crystal, case, theory, remark, result
zirconium–palladium neutral-atom pair in isolation, lowest-energy spin-unrestricted solution found, scalar-relativistic r2SCAN, -, Nα − Nβ at R = 0.3 Å 2; Nα − Nβ at R = 0.35 Å 2; Nα − Nβ at R = 0.5 Å 4; Nα − Nβ at R = 0.6 Å 4; Nα − Nβ at R = 0.8 Å 2; Nα − Nβ at R = 0.9 Å 2
rhenium–platinum neutral-atom pair in isolation, lowest-energy spin-unrestricted solution found, scalar-relativistic r2SCAN, -, Nα − Nβ at R = 1.6 Å 1; Nα − Nβ at R = 1.8 Å 5; Nα − Nβ at R = 2 Å 5; Nα − Nβ at R = 2.2 Å 5
aluminum–gallium neutral-atom pair in isolation, lowest-energy spin-unrestricted solution found, scalar-relativistic r2SCAN, -, Nα − Nβ at R = 0.5 Å 0.00; Nα − Nβ at R = 0.6 Å 2; Nα − Nβ at R = 0.7 Å 0.00; Nα − Nβ at R = 0.8 Å 2; Nα − Nβ at R = 0.9 Å 2; Nα − Nβ at R = 1 Å 2
aluminum–chlorine neutral-atom pair in isolation, lowest-energy spin-unrestricted solution found, scalar-relativistic LDA, unlike r2SCAN's, Nα − Nβ at R = 0.6 Å 0.00
an isolated pair of neutral Na and Cl atoms, "lowest electronic state found, spin-unrestricted", scalar-relativistic Hartree-Fock, unlike r2SCAN's, Nα − Nβ at R = 0.125 Å 2; Nα − Nβ at R = 0.15 Å 2; Nα − Nβ at R = 0.2 Å 2; Nα − Nβ at R = 0.25 Å 2; Nα − Nβ at R = 0.3 Å 2
arsenic–xenon neutral-atom pair in isolation, lowest-energy spin-unrestricted solution found, scalar-relativistic r2SCAN, -, Nα − Nβ at R = 3.75 Å 3
an isolated pair of neutral Ca and Y atoms, "lowest electronic state found, spin-unrestricted", scalar-relativistic r2SCAN, -, Nα − Nβ at R = 2 Å 3; Nα − Nβ at R = 2.2 Å 3; Nα − Nβ at R = 2.4 Å 3
carbon–chromium neutral-atom pair in isolation, lowest-energy spin-unrestricted solution found, scalar-relativistic r2SCAN, -, Nα − Nβ at R = 0.1 Å 0.00; Nα − Nβ at R = 0.125 Å 0.00; Nα − Nβ at R = 0.15 Å 0.00; Nα − Nβ at R = 0.2 Å 0.00; Nα − Nβ at R = 0.25 Å 0.00; Nα − Nβ at R = 0.3 Å 0.00
gallium–xenon neutral-atom pair in isolation, lowest-energy spin-unrestricted solution found, scalar-relativistic Hartree-Fock, unlike r2SCAN's, Nα − Nβ at R = 0.4 Å 3; Nα − Nβ at R = 0.7 Å 1
calcium–selenium neutral-atom pair in isolation, lowest-energy spin-unrestricted solution found, scalar-relativistic ωB97M-V, unlike r2SCAN's, Nα − Nβ at R = 1.2 Å 0.00
xenon–cesium neutral-atom pair in isolation, lowest-energy spin-unrestricted solution found, scalar-relativistic r2SCAN, -, Nα − Nβ at R = 2.6 Å 1; Nα − Nβ at R = 2.8 Å 1; Nα − Nβ at R = 3 Å 1; Nα − Nβ at R = 3.25 Å 1; Nα − Nβ at R = 3.5 Å 1; Nα − Nβ at R = 3.75 Å 1
antimony–lutetium neutral-atom pair in isolation, lowest-energy spin-unrestricted solution found, scalar-relativistic ωB97M-V, unlike r2SCAN's, Nα − Nβ at R = 1.3 Å 0.00; Nα − Nβ at R = 1.4 Å 0.00